Calculated properties

Within r2SCAN+rVV10, La/W co-doped tetragonal HfO2 (P42/nmc) with 12.5% La and 6.25% W on the cation sites (fully relaxed, single Hf26La4W2O64 SQS) (remark: the tetragonal cell is distorted, and is tetragonal only on average) is found to have a Bader charge of La (average) of 2.16 e, a Bader charge of Hf (average) of 2.73 e, a Bader charge of W (average) of 3.13 e and a Bader charge of O (average) of -1.34 e.
the polar Pca2₁ phase of ZrO2 with 12.5 cat.% La and compensating vacancies on 3.12% of O sites ((111) film, 0% epitaxial strain, one Zr28La4O62 SQS supercell) was studied in r2SCAN+rVV10 (remark: the polar phase is strongly distorted), where its Bader charge of La (average) equals 2.15 e, its Bader charge of Zr (average) equals 2.68 e and its Bader charge of O (average) equals -1.35 e.
the antipolar Pbca phase of ZrO2 with 6.25% of the cations replaced by La, another 3.12% by Ti and 1.56% of the O atoms removed for charge compensation (fully relaxed, single Zr29La2TiO63 SQS) was studied in r2SCAN+rVV10, where its Bader charge of La (average) equals 2.14 e, its Bader charge of Zr (average) equals 2.68 e, its Bader charge of Ti (average) equals 2.35 e and its Bader charge of O (average) equals -1.34 e.
antipolar orthorhombic Pbca ZrO2 with cation fractions of 12.5% lanthanum and 12.5% tantalum (fully relaxed, single Zr24La4Ta4O64 SQS) was studied in r2SCAN+rVV10, where its Bader charge of La (average) equals 2.14 e, its Bader charge of Zr (average) equals 2.69 e, its Bader charge of Ta (average) equals 3.02 e and its Bader charge of O (average) equals -1.33 e.
Within r2SCAN+rVV10, La-doped tetragonal (P42/nmc) Hf0.5Zr0.5O2 with La on 6.25% of cation sites and compensating vacancies on 1.56% of O sites (polar-phase (111) in-plane lattice, ε_∥ = 0%, this phase in its lowest-energy epitaxial orientation, single quasirandom Hf15Zr15La2O63 supercell) (remark: the tetragonal cell is distorted, and is tetragonal only on average) is found to have a Bader charge of La (average) of 2.15 e, a Bader charge of Hf (average) of 2.73 e, a Bader charge of Zr (average) of 2.69 e and a Bader charge of O (average) of -1.36 e.
ZrO2:(La,Mo) in the polar Pca2₁ phase, on 6.25% and 3.12% of cation sites respectively (fully relaxed, single Zr29La2MoO64 SQS) was studied in r2SCAN+rVV10, where its Bader charge of La (average) equals 2.15 e, its Bader charge of Zr (average) equals 2.69 e, its Bader charge of Mo (average) equals 2.84 e and its Bader charge of O (average) equals -1.33 e.
tetragonal (P42/nmc) ZrO2 with La on 12.5% of the cation sites, Si on 6.25% of the cation sites and compensating vacancies on 3.12% of the O sites (stress-free, one quasi-random Zr26La4Si2O62 cell) was studied in r2SCAN+rVV10 (remark: the tetragonal cell is distorted, and is tetragonal only on average), where its Bader charge of La (average) equals 2.15 e, its Bader charge of Zr (average) equals 2.69 e, its Bader charge of Si (average) equals 3.31 e and its Bader charge of O (average) equals -1.37 e.
Within r2SCAN+rVV10, monoclinic (P21/c) HfO2 with La on 6.25% of the cation sites, compensating vacancies on 1.56% of the O sites and uncompensated vacancies on 1.56% of the O sites (stress-free, one quasi-random Hf30La2O62 cell) is found to have a Bader charge of La (average) of 2.04 e, a Bader charge of Hf (average) of 2.68 e and a Bader charge of O (average) of -1.36 e.